First-principles data

With r2SCAN+rVV10, we obtain for Tl4GeI6 (space group P4/mnc, tetragonal) a cell volume per atom of 36.9 Å³/atom. With r²SCAN, we obtain for In2SiS4 (space group C2/m, monoclinic) a ρ_calc of 4.27 g/cc, an energy relative to competing phases of 272 meV atom⁻¹ and a cohesive energy of 3.50 eV per atom. Calculations on Ac4GeTe3 (space group Cmmm, orthorhombic) (wavelength: 633, thickness: 10) with r2SCAN+rVV10 yield a CIELAB b* of -4, a C* of 6, an integrated solar absorptance A_sol of an optically flat surface of 65 %, a light transmittance τv of a layer of thickness 10 nm under daylight illumination of 64 %, a width of the photon-energy range with indefinite permittivity of 0.00 eV and a polarised reflectance contrast ΔR at 633 nm of 6 points. With HSE, we obtain for SrH(OH) (space group P4/nmm, tetragonal) a cell volume per atom of 11.5 Å³/atom. Calculations on a (100) slab of Ba16YAg8Sc7O32 (space group I4/mmm, tetragonal) with r²SCAN yield an E_surf of 0.97 J/m2. With r2SCAN+rVV10, we obtain for Ag18Bi5HfSe18 (space group P1, triclinic) a cell volume per atom of 23.4 Å³/atom. Calculations on KBaNi4P4 (space group Cmmm) with r²SCAN yield a rigidity modulus of 36 GPa and a Young's modulus E of 92 GPa. With r²SCAN, we obtain for Mg2GeSiN4 (space group Pmn21, orthorhombic) a magnetic moment of 0.00 μB/atom. With r²SCAN, we obtain for a (031) slab of V2IrB2 (space group Pnnm, orthorhombic) an E_surf of 3.00 J/m2. With r²SCAN, we obtain for neutral V_{O} in Ti2WO6 (space group P-31m, trigonal) (O-rich growth conditions) an energy of formation of 6.11 eV. Calculations on MgMnTe2 (space group P-4m2) with r2SCAN+U yield a cell volume per atom of 33.3 Å³/atom. Calculations on ordered In0.875Al0.125Sb (space group F-43m, cubic) with HSE06 with spin-orbit coupling where it matters, averaged at 300 K, over all directions yield a ⟨mh*⟩ (HSE06) of 0.35 mₑ. Calculations on ordered Mg0.25Cd0.75Te (space group Amm2, orthorhombic) with r²SCAN yield a bulk modulus B of 40 GPa. Calculations on ScInSn (space group Cmcm, orthorhombic) (pair: In Sn) with PET-MAD, in a cluster expansion on structures that the potential relaxed and DFT didn't yield an order–disorder temperature TOD from a cluster expansion (CE) of ML-potential energies of 740 K, an antisite fraction at 1000 K from an MLIP-based cluster expansion of 25.9 % and an ordering energy from an MLIP-based cluster expansion of 30 meV atom⁻¹. Calculations on a (110) slab of Rh3Te2 (space group Cmcm, orthorhombic) with r²SCAN yield an Ead of H using r²SCAN of -0.501 eV, a r2SCAN-calculated adsorption energy E_ads for CO of -1.80 eV and a r²SCAN adsorption energy difference ΔE_H − ΔE_CO of 1.30 eV. With the RPA on parting layers (on PBEsol's orbitals, with r2SCAN+rVV10's spacing and relaxation), we obtain for TmBiPo3 (space group R3m, rhombohedral) a RPA exfoliation energy of 25.5 meV/Å². Calculations on a (105) slab of Sr2Cu2CoO2S2 (space group I4/mmm, tetragonal) with band alignment (HSE06, as a correction to r2SCAN+rVV10) (remark: about 0.5 eV less on a face of like energy) yield a barrier height min(Φe, Φh) from InP at the HSE06 level of -1.01 eV and a VBO for holes coming from InP (HSE06, most stable face) of -1.01 eV. With HSE, we obtain for Bi7Ta3O18 (space group P1, triclinic) a theoretical direct gap Eg^dir of 3.88 eV. Calculations on a (10-1) slab of Sc6TeSe5 (space group C2/m, monoclinic) with r²SCAN yield an E_surf of 0.50 J/m2. Calculations on Sc2MoO6 (space group P321, trigonal) with r²SCAN yield a self-trapping energy EST for electrons of 0.38 eV and an electron polaron level depth (E_CBM − ε_pol) of 1.19 eV. Calculations on Sr3Co2O6 (space group C2/c, monoclinic) with r2SCAN+U yield a cell volume per atom of 12.6 Å³/atom. Calculations on a (310) slab of Mo3Ir (space group Pm-3n, cubic) with GGA-PBEsol yield an E_surf of 3.21 J/m2. Calculations on Li2PdO3 (space group C2/m, monoclinic) with r²SCAN yield a magnetic moment of 0.00 μB/atom. With r²SCAN, we obtain for TlCuThSe3 (space group Cmcm, orthorhombic) (remark: no self-trapped carrier was found) a STH binding energy of 0.00 eV.